First-principles data

Q: What does G₀W₀@r²SCAN (with r²SCAN's spin-orbit coupling added) give for Li4Al3Ge3O12I sodalite?
A: The calculated lowest direct G₀W₀ quasiparticle gap including SOC is 6.28 eV and the smallest vertical gap minus band gap by single-shot GW including spin-orbit effects is 0.00 eV.

Task: estimate the G₀W₀@r²SCAN (with r²SCAN's spin-orbit coupling added) result for Ca3GaAs3 (Pnma).
Answer: calculated lowest direct G₀W₀ quasiparticle gap including SOC 1.27 eV and smallest vertical gap minus band gap by single-shot GW including spin-orbit effects 0.00 eV

Q: What does G₀W₀@r²SCAN (with r²SCAN's spin-orbit coupling added) give for Ca3Ga2N4 (C2/c, monoclinic)?
A: The calculated lowest direct G₀W₀ quasiparticle gap including SOC is 3.48 eV and the smallest vertical gap minus band gap by single-shot GW including spin-orbit effects is 0.00 eV.

Q: What does G₀W₀@r²SCAN (with r²SCAN's spin-orbit coupling added) give for tetragonal perovskite lead titanate?
A: The calculated lowest direct G₀W₀ quasiparticle gap including SOC is 3.89 eV and the smallest vertical gap minus band gap by single-shot GW including spin-orbit effects is 0.58 eV.

Q: What does G₀W₀@r²SCAN (with r²SCAN's spin-orbit coupling added) give for K2(OH)Br (P2_1/m, monoclinic)?
A: The calculated lowest direct G₀W₀ quasiparticle gap including SOC is 6.81 eV and the smallest vertical gap minus band gap by single-shot GW including spin-orbit effects is 0.00 eV.

Task: estimate the G₀W₀@r²SCAN (with r²SCAN's spin-orbit coupling added) result for Tl4SiO4 (I41/a).
Answer: calculated lowest direct G₀W₀ quasiparticle gap including SOC 3.82 eV and smallest vertical gap minus band gap by single-shot GW including spin-orbit effects 0.07 eV

Q: What does G₀W₀@r²SCAN (with r²SCAN's spin-orbit coupling added) give for LiGaH4 (I41/a)?
A: The calculated lowest direct G₀W₀ quasiparticle gap including SOC is 6.16 eV and the smallest vertical gap minus band gap by single-shot GW including spin-orbit effects is 0.03 eV.

Q: What does G₀W₀@r²SCAN (with r²SCAN's spin-orbit coupling added) give for RbLiHfSe3 (Cmcm, orthorhombic)?
A: The calculated lowest direct G₀W₀ quasiparticle gap including SOC is 2.40 eV and the smallest vertical gap minus band gap by single-shot GW including spin-orbit effects is 0.11 eV.

Task: estimate the G₀W₀@r²SCAN (with r²SCAN's spin-orbit coupling added) result for NbSe2Cl2 (C2/m, monoclinic).
Answer: calculated lowest direct G₀W₀ quasiparticle gap including SOC 1.90 eV and smallest vertical gap minus band gap by single-shot GW including spin-orbit effects 0.07 eV

Task: estimate the G₀W₀@r²SCAN (with r²SCAN's spin-orbit coupling added) result for α-BeI2 (Ibam).
Answer: calculated lowest direct G₀W₀ quasiparticle gap including SOC 5.83 eV and smallest vertical gap minus band gap by single-shot GW including spin-orbit effects 0.12 eV

Task: estimate the G₀W₀@r²SCAN (with r²SCAN's spin-orbit coupling added) result for AgSbP2Se6 (R3, rhombohedral).
Answer: calculated lowest direct G₀W₀ quasiparticle gap including SOC 2.13 eV and smallest vertical gap minus band gap by single-shot GW including spin-orbit effects 0.13 eV

Task: estimate the G₀W₀@r²SCAN (with r²SCAN's spin-orbit coupling added) result for rubidium lead fluoride (RbPbF3) (R3c, rhombohedral).
Answer: calculated lowest direct G₀W₀ quasiparticle gap including SOC 6.30 eV and smallest vertical gap minus band gap by single-shot GW including spin-orbit effects 0.05 eV